First-principles data

Crystal, Case, Theory, Remark, Length of the shortest bond between central Sc and ligand O [angstrom], Longest center-to-ligand Sc–O distance [angstrom], Minimum O-Sc-O angle [deg], θ_max(O–Sc–O) [deg]
gaseous Sc(OAc)3⁻, "doublet, anion of: tris(acetato)scandium", ωB97X-D3(BJ), the ion is at best metastable, 1.978, 2.287, 59, 161